1. (111) SrTiO3/BaTiO3 perovskite SL, 3 and 1 cation planes in turn, stress-free: LDA (remark: not checked against measurements) total energy minus the combined energy of 0.75 SrTiO3 and 0.25 BaTiO3, each in the perovskite structure 26.3 meV per formula unit